Q: What does r2SCAN+D3(BJ)-ATM give for TiSiO4 (P-421m) (on the lattice of GeSiO4)?
A: The Hill shear modulus is 145.6 GPa, the Hill Young's modulus EH is 383.8 GPa, the elastic stiffness c11 is 410.3 GPa, the elastic stiffness c12 is 340.2 GPa and the elastic stiffness c13 is 244.2 GPa.

Task: estimate the PBE+D3(BJ) result for ordered Hf0.75Zr0.25S2 (C2/m) (uniaxial strain ∥ [001]: +1%).
Answer: theoretical Eg (direct) 0.854 eV